DFT results

According to r2SCAN+rVV10, the reaction MoCl5 → MoCl4* + Cl* at a full inhibitor layer of (dimethylamino)trimethylsilane (bound by SiMe3(NMe2) → SiC5H14N* + ½ H2; 1.9 per nm²), less one molecule per cell, on clean Ru(0001) (1.57 nm² supercell) has a Bader charge of the reacting Ru atom at the transition state of 0.08 e, a Bader charge of the reacting Mo atom at the transition state of 1.34 e and a Bader charge of the reacting Cl atom at the transition state of -0.51 e.